Simulation summary

According to transition-state theory on r2SCAN+rVV10 (no better than guessing on published processes), the initial uptake of (2,4-dimethylpentadienyl)(ethylcyclopentadienyl)ruthenium after the inhibitor bis(dimethylamino)dimethylsilane (100 Pa; a full layer wherever it stays) on bare TiN(100) versus amorphous Si3N4 with 4.3 NH2 and 4.3 NH per nm² (precursor at 10 Pa) (remark: this method missed its lab check on sticking probabilities; first steps on ideal surfaces, not a film's selectivity; one patch of a glass that a learned potential made; the limits are for a further step that takes 1 s or no time; the slab has a lower form; this approach missed its lab check on selectivity; uptake on Si3N4 may be too low; uptake on TiN(100) may be too low) has a lower limit of log10 of the uptake rate on TiN(100) over that on Si₃N₄ at 350 °C of 3.8 and an upper limit of the base-10 logarithm of the uptake rate on TiN(100) relative to Si₃N₄ at 350 °C of 7.6.